First-principles data

compound  system  method  remark  quadrupole coupling C_Q of ¹⁷O [MHz]  field-gradient asymmetry η
amorphous InGaZnO4 (cooled at 270 K/ps)  O atom (bonded to 2 In and 2 Zn; 2.56 Å from the defect) at interstitial H (charge +1; as a hydroxyl; nearest metals In at 2.6 Å, In at 2.7 Å, In at 2.8 Å, Ga at 2.8 Å and Zn at 2.9 Å)  r2SCAN  such values missed their lab check; a learned potential made the glass; includes a lasting rearrangement of the glass  3.30  0.72